compound  symmetry  case  method  remark  result
monoclinic indium germanate  -  +1.5% (001) biaxial strain  r²SCAN  -  lowest optical phonon at the zone centre (negative if imaginary) 36.94 cm⁻¹; mean electronic relative permittivity 3.612; long-wavelength refractive index (mean over directions) 1.900
O6 Sr1 Te1 Zn2  R-3, rhombohedral  -  GGA-PBEsol  -  lowest optical phonon at the zone centre (negative if imaginary) 101.8 cm⁻¹; mean electronic relative permittivity 3.613; long-wavelength refractive index (mean over directions) 1.901; birefringence (extraordinary less ordinary index) -0.202
Nb-Cr-Mn compound Nb2CrMn  Fm-3m, cubic  uniaxial [001] strain of -2%  PET-OMat-S (machine-learned potential)  -  lowest optical phonon at the zone centre (negative if imaginary) 224.8 cm⁻¹
MgCd2Hg2Te5 (magnesium cadmium mercury telluride)  Imm2, orthorhombic  -  r²SCAN  -  lowest optical phonon at the zone centre (negative if imaginary) 18.01 cm⁻¹; mean lattice thermal conductivity at 300 K with a single isotope of each element 1.103 W/(m K)
Zr-Sc-Cd compound Zr3ScCd4  I4mm, tetragonal  same cell size and shape as Zr3ScAu4  r²SCAN  -  lowest optical phonon at the zone centre (negative if imaginary) 58.11 cm⁻¹
GaScAl2N4  Cm  -  r²SCAN  -  lowest optical phonon at the zone centre (negative if imaginary) 169.6 cm⁻¹; mean electronic relative permittivity 6.475; long-wavelength refractive index (mean over directions) 2.545
TiVGe (titanium vanadium germanide)  I4/mmm, tetragonal  uniaxial [100] strain of +0.5%  GGA-PBEsol  -  lowest optical phonon at the zone centre (negative if imaginary) 131.6 cm⁻¹
rubidium ozonide  P21, monoclinic  -  HSE12  doubtful: it relaxed to a cell whose proportions differ from the given one's by over 8%  lowest optical phonon at the zone centre (negative if imaginary) -934.1 cm⁻¹